Within r2SCAN, a (110) slab of Mg₄ZrAg₅ (space group P4/mmm, No. 123) (4.5 Å thick) is found to have a mean distance to the closest neighbouring atom of 2.815 Å, an extent of the slab's atomic coordinates along the surface normal of 2.698 Å and a minimum interatomic distance of 2.789 Å.
Within r2SCAN, a (11-20) slab of La₄N₂O (space group R-3m, No. 166) (7.2 Å thick) is found to have a mean distance to the closest neighbouring atom of 2.369 Å, an extent of the slab's atomic coordinates along the surface normal of 5.728 Å and a minimum interatomic distance of 2.267 Å.